First-principles data

At the HSE06 on r2SCAN+rVV10 geometries level, monoclinic (P21/c) Hf0.5Zr0.5O2 with Gd on 12.5% of cation sites and F on 6.25% of anion sites (σ = 0, single SQS configuration, Hf14Zr14Gd4O60F4) (remark: not checked against measurements; 4f levels left out) shows a top of the occupied states relative to that of the polar Pca2_1 phase, anion-aligned of 0.01 eV and a conduction band edge relative to that of the polar Pca21 phase, with levels aligned at the anions of -0.13 eV.

According to HSE06 on r2SCAN+rVV10 geometries, the P21/c monoclinic phase of Hf0.5Zr0.5O2 with Eu dopants at 12.5% of cation sites and charge-neutralizing O vacancies at 3.12% of sites (σ = 0, single SQS configuration, Hf14Zr14Eu4O62) (remark: not checked against measurements; 4f levels left out) has a top of the occupied states relative to that of the polar Pca2_1 phase, anion-aligned of -0.02 eV and a conduction band edge relative to that of the polar Pca21 phase, with levels aligned at the anions of -0.08 eV.

According to HSE06 on r2SCAN+rVV10 geometries, monoclinic (P21/c) HfO2 with Al on 9.38% of the cation sites and V on 9.38% of the cation sites (stress-free, one quasi-random Hf26Al3V3O64 cell) (remark: not checked against measurements) has a top of the occupied states relative to that of the polar Pca2_1 phase, anion-aligned of 0.10 eV and a conduction band edge relative to that of the polar Pca21 phase, with levels aligned at the anions of 0.38 eV.

According to HSE06 on r2SCAN+rVV10 geometries, orthorhombic antipolar HfO2 (space group No. 61, Pbca) containing barium on 6.25% and niobium on 12.5% of its cation sites (σ = 0, single SQS configuration, Hf26Nb4Ba2O64) (remark: not checked against measurements) has a top of the occupied states relative to that of the polar Pca2_1 phase, anion-aligned of 0.01 eV and a conduction band edge relative to that of the polar Pca21 phase, with levels aligned at the anions of -0.07 eV.

At the HSE06 on r2SCAN+rVV10 geometries level, magnesium and molybdenum co-doped HfO2, monoclinic P21/c polymorph, 3.12% and 3.12% of cation sites respectively (σ = 0, single SQS configuration, Hf30MgMoO64) (remark: not checked against measurements) shows a top of the occupied states relative to that of the polar Pca2_1 phase, anion-aligned of 0.01 eV and a conduction band edge relative to that of the polar Pca21 phase, with levels aligned at the anions of -0.10 eV.